{"formula": "PtTa2Se6", "case": "W_Ta center in a sheet, 1/6 substitution", "xc": "PBEsol", "remark": "doubtful", "electron work function [eV]": 4.81}
{"formula": "Ag7Cu2", "sg": "P-1", "case": "(100) surface, 19.2 Å film", "xc": "HISS", "remark": "doubtful: a label or description may not fit the structure that was computed", "electron work function [eV]": 4.05}
{"formula": "FeTi2Si2", "sg": "C2/m, No. 12", "case": "(010) face, 3.7-Å-thick slab", "xc": "r2SCAN", "mean distance to the closest neighbouring atom [Å]": 2.331, "slab thickness between the outermost nuclei [Å]": 2.690, "minimum nearest-neighbour distance [Å]": 2.268}
{"formula": "CoPt5", "sg": "Cmmm, No. 65", "case": "(010) face, 5.8-Å-thick slab", "xc": "PBEsol", "electron work function [eV]": 5.59}
{"formula": "Rb2Sb2Al2O7", "sg": "P-3m1, No. 164", "case": "N_O center (5-fold site), 1/14 substitution", "xc": "r2SCAN", "total spin moment per cell [μB]": 1, "largest atomic spin magnetic moment [μB]": 0.585}
{"formula": "LaY3Te4O4", "sg": "C2, No. 5", "xc": "r2SCAN+rVV10", "remark": "doubtful: it includes the strain energy of another functional's geometry", "mixing enthalpy with respect to Cmce LaTeO and Cmce YTeO [meV atom⁻¹]": 6.014}
{"formula": "SrMg2PtGa", "sg": "I4mm, No. 107", "case": "(100) face, 8.7-Å-thick slab", "xc": "r2SCAN+SOC", "D(E) averaged from about 0.2 eV below to about 0.2 eV above EF [states/eV per atom]": 0.531}
{"formula": "TaW3MoN5", "sg": "P3m1, No. 156", "case": "O_N center (site 1 of 5), 1/20 substitution", "xc": "PBEsol", "substitution energy [eV]": 0.17}
{"formula": "Hg4Zn2Se3Te3", "sg": "Pm, No. 6", "case": "S_Se center (site 1 of 3), 1/6 substitution", "xc": "PBEsol", "substitution energy [eV]": 0.02}
{"formula": "Cu8In3Sn", "sg": "Cm", "case": "neutral In vacancy (next to 12 Cu, 1 In and 3 Sn), 36-atom cell", "xc": "HSE06", "D(E) averaged from about 0.4 eV below to about 0.4 eV above EF [states/eV per atom]": 0.239}
{"formula": "chalcopyrite magnesium silicon phosphide", "case": "Sb_P center, 1/32 substitution", "xc": "r2SCAN", "cell length a [Å]": 5.743, "unit cell dimension c [Å]": 10.23, "average of the 2 shortest interatomic distances from the doping site [Å]": 2.511, "per-atom volume change ΔV/V0 [%]": 1.116}
{"formula": "FePt4Pd4", "sg": "I4/mmm, No. 139", "xc": "PBEsol", "calculated bandgap energy [eV]": 0.00}
{"formula": "Mn3FeNi2", "sg": "P4/mmm", "case": "(110) surface, 6.0 Å film", "xc": "PBEsol", "remark": "doubtful", "D(E) averaged from about 0.2 eV below to about 0.2 eV above EF [states/eV per atom]": 0.846, "spin polarisation near the Fermi level [%]": 9.46, "largest atomic spin magnetic moment [μB]": 3.632}
{"formula": "C40 tungsten disilicide", "case": "Tl_Si center, 1/18 substitution", "xc": "r2SCAN+rVV10", "calculated electronic gap between occupied and empty levels [eV]": 0.000}
{"formula": "ZrTaW2C4", "sg": "P21/m", "case": "(010) surface, 7.8 Å film", "xc": "r2SCAN+D3(BJ)+SOC", "D(E) averaged from about 0.2 eV below to about 0.2 eV above EF [states/eV per atom]": 0.387}
{"formula": "YPd9In2", "sg": "P4/mmm", "case": "Ag substituting for Pd (site 4 of 4), 1 in 18", "xc": "r2SCAN+rVV10", "remark": "doubtful: it includes the strain energy of another functional's geometry", "substitution energy [eV]": 0.23}